Simulation summary

- alpha-quartz silica (P3221), nearest-neighbor Ge(Si)–Cu(i) pair, charge 0, spin 1/2, about C1 symmetry, nucleus: O with 1 Si at 1.60 Å and 1 Ge at 1.77 Å, 3.44 Å from the atom with the most spin: HSE06 hybrid DFT (remark: this charge is never the stable one) smallest-magnitude principal value of the ¹⁷O hyperfine tensor -19.4 MHz, intermediate-magnitude principal value of the ¹⁷O hyperfine tensor -19.7 MHz, ¹⁷O principal hyperfine coupling constant (largest in magnitude) -39.7 MHz, A_iso^core(¹⁷O) 4.85 MHz
- monoclinic hafnium oxide, nearest-neighbor Si(Hf)–N(i) pair, charge +2, spin 1/2, about C1 symmetry, nucleus: O with 1 N at 1.30 Å and 2 Hf at 2.18 to 2.41 Å, 1.3 Å from the atom with the most spin: HSE06 hybrid DFT p-orbital spin population in the atom's PAW sphere 0.156 electrons